Computed values

r2SCAN predicts that Lu6Zr26C31 [Pm-3m] has a crystal density of 7.41 g cm⁻³, a signed distance to the hull of all other phases (positive above) of 18 meV/atom, an E$_{coh}$ per atom of 7.40 eV atom⁻¹ and a N(E$_{F}$) of 0.21 per eV per atom. r2SCAN gives Cd$_{5}$Pt$_{2}$ [Ibam] a crystal density of 11.69 g cm⁻³, a signed distance to the hull of all other phases (positive above) of 32 meV/atom, an E$_{coh}$ per atom of 2.68 eV atom⁻¹ and a N(E$_{F}$) of 0.36 per eV per atom. r2SCAN gives Ru$_{2}$CuO$_{6}$ [P321] a crystal density of 6.68 g cm⁻³, a signed distance to the hull of all other phases (positive above) of 23 meV/atom, an E$_{coh}$ per atom of 4.70 eV atom⁻¹ and a N(E$_{F}$) of 0.22 per eV per atom. r2SCAN+rVV10 predicts that Cd$_{2}$Zn$_{2}$S$_{4}$HBr [P2$_{1}$/m] has a crystal density of 4.24 g cm⁻³, a signed distance to the hull of all other phases (positive above) of 32 meV/atom and an E$_{coh}$ per atom of 2.98 eV atom⁻¹. r2SCAN predicts that WLaBaLiO$_{6}$ [R3] has a crystal density of 7.19 g cm⁻³, a signed distance to the hull of all other phases (positive above) of 26 meV/atom and an E$_{coh}$ per atom of 6.23 eV atom⁻¹. As measured, As2Te3 (C2/m) has a cohesive energy of 2.64 eV per atom (heats of formation). As measured, As2Te3 (monoclinic, C2/m) has a density of 6.25 g/cm³. r2SCAN+rVV10 predicts that As2Te3 [P-31c] has a crystal density of 6.02 g cm⁻³, a signed distance to the hull of all other phases (positive above) of 28 meV/atom and an E$_{coh}$ per atom of 2.71 eV atom⁻¹. HSE06 gives Mg$_{15}$CaO$_{16}$ [Pmma] a crystal density of 3.58 g cm⁻³ and a signed distance to the hull of all other phases (positive above) of 31 meV/atom. r2SCAN predicts that Rh3In5GaTe [Fmm2] has a crystal density of 8.87 g cm⁻³, a signed distance to the hull of all other phases (positive above) of 66 meV/atom, an E$_{coh}$ per atom of 3.78 eV atom⁻¹ and a N(E$_{F}$) of 0.28 per eV per atom. r2SCAN predicts that Ir$_{4}$TaSb [I4/mmm] has a crystal density of 16.54 g cm⁻³, a signed distance to the hull of all other phases (positive above) of 167 meV/atom, an E$_{coh}$ per atom of 6.94 eV atom⁻¹ and a N(E$_{F}$) of 0.58 per eV per atom. r2SCAN predicts that Bi$_{5}$La$_{3}$O$_{12}$ [I$\bar{4}$3m] has a crystal density of 7.50 g cm⁻³, a signed distance to the hull of all other phases (positive above) of -37 meV/atom and an E$_{coh}$ per atom of 5.12 eV atom⁻¹. r2SCAN gives Ca3Ag4ZnAs4S12 [R3] a crystal density of 3.55 g cm⁻³, a signed distance to the hull of all other phases (positive above) of 50 meV/atom and an E$_{coh}$ per atom of 3.52 eV atom⁻¹. r2SCAN+rVV10 predicts that TlPaO3 [Pm-3m] has a crystal density of 9.66 g cm⁻³, a signed distance to the hull of all other phases (positive above) of -43 meV/atom and an E$_{coh}$ per atom of 6.53 eV atom⁻¹.